Calculated properties

## P-gold(I) bromide, +2% uniaxial deformation along [100], cell otherwise fixed
PBE+D3(BJ) results
energy relative to the unstrained cell: 0.796 meV/atom
uniaxial stress, positive in tension: 0.503 GPa

## karrooite (magnesium dititanate) in Cmcm, -2% biaxial strain parallel to (001)
GGA-PBE results
energy relative to the unstrained cell: 10.80 meV/atom
mean in-plane stress, positive in tension: -7.477 GPa

## Ti4GeSi7 in C2, +2.4% uniaxial strain along [001], other dimensions held
PET-OMat-S (machine-learned potential) results
energy relative to the unstrained cell: 8.626 meV/atom
uniaxial stress, positive in tension: 7.588 GPa

## ZrTiO<sub>4</sub> (zirconium titanate) in Pmma, -4.5% biaxial strain parallel to (001)
GGA-PBE results
energy relative to the unstrained cell: 42.07 meV/atom
mean in-plane stress, positive in tension: -11.33 GPa

## ferroelectric LiTaO3 in R3c, -0.75% uniaxial strain along [11-20]
PET-MAD-S 1.6+D3(BJ) (machine-learned potential) results
energy relative to the unstrained cell: 0.395 meV/atom
uniaxial stress, positive in tension: -1.615 GPa

## CSi<sub>2</sub> in P-3m1, +1.5% uniaxial deformation along [11-20], cell otherwise fixed
MACE-MPA-0 (machine-learned potential) results
energy relative to the unstrained cell: 1.768 meV/atom
uniaxial stress, positive in tension: 2.873 GPa

## TaW<sub>7</sub> in P2/m, under uniaxial strain of -0.75% in the [001] direction
PET-OMat-S (machine-learned potential) results
energy relative to the unstrained cell: 0.961 meV/atom
uniaxial stress, positive in tension: -2.523 GPa

## antifluorite sodium selenide, +1% biaxial strain parallel to (110)
PET-OMat-S (machine-learned potential) results
energy relative to the unstrained cell: 0.817 meV/atom
mean in-plane stress, positive in tension: 0.486 GPa

## AlGaN2 in P3m1, -0.5% uniaxial strain along [1-100]
SevenNet-0 (machine-learned potential) results
energy relative to the unstrained cell: 0.230 meV/atom
uniaxial stress, positive in tension: -1.315 GPa

## Ni<sub>2</sub>GeSi in Pmc2<sub>1</sub>, under uniaxial strain of +1% in the [001] direction
GGA-PBE results
remark: doubtful
energy relative to the unstrained cell: 0.646 meV/atom

## CrVS<sub>4</sub> in P2/m, (001) in-plane biaxial strain of -4.5%, no out-of-plane cell relaxation
PBE+D3(BJ) results
remark: doubtful
energy relative to the unstrained cell: 39.72 meV/atom

## HfZrS<sub>2</sub>Se<sub>2</sub>, two-dimensional (2D) nanosheet, ε<sub>biax</sub> = -1% in plane
optB86b-vdW results
energy relative to the unstrained cell: 2.376 meV/atom
mean in-plane stress, positive in tension: -0.931 N/m